First-principles data

compound & space group & case & theory & ionization potential (IP) [eV] \\
\hline
orthorhombic Sn(CN$_2$)$_2$ & #60 & (010) face & r²SCAN+rVV10 & 7.3 \\
monoclinic NaSbSe$_2$ & #14 & (001) face & r²SCAN+rVV10 & 5.1 \\
trigonal Ni$_8$Cr$_2$O$_{11}$ & #147 & (0001) face & r²SCAN+U & 4.8 \\
Cs2KGdH6 & Fm-3m & (110) surface & r2SCAN meta-GGA & 4.6 \\
NaCu2O4 & P2/c & (10-1) surface & r2SCAN meta-GGA & 5.9 \\
monoclinic AgAuSe & #12 & (11$\bar{1}$) face & r2SCAN meta-GGA & 5.2 \\
triclinic La$_4$Si$_4$O$_{13}$ & #2 & (100) face & r2SCAN meta-GGA & 4.1 \\
rhombohedral Mg$_7$Si$_6$PoF$_{42}$ & #148 & (12$\bar{3}$2) face & r2SCAN meta-GGA & 6.8 \\
trigonal Tl$_2$SnAs$_2$O$_6$ & #164 & (0001) face & r²SCAN+rVV10 & 5.3 \\
pyrochlore Y$_2$Ge$_2$O$_7$ & - & (211) face & r2SCAN meta-GGA & 6.0 \\
tetragonal CoGa$_2$N$_3$ & #115 & (001) face & r2SCAN meta-GGA & 5.4 \\
rhombohedral Ni$_4$MnGe$_3$O$_{12}$ & #148 & (0001) face & r²SCAN+U & 5.8 \\
Ag2Mo4S9 & P21 & (001) surface & r²SCAN+rVV10 & 5.4 \\
trigonal Tl$_2$Te & #164 & (0001) face & r²SCAN+rVV10 & 3.4 \\
anti-Ruddlesden–Popper Ca$_4$As$_2$O & - & (001) face & r2SCAN meta-GGA & 3.6 \\
rhombohedral CoAlO$_3$ & #161 & (11$\bar{2}$0) face, ISPIN = 1 & r2SCAN meta-GGA & 6.2 \\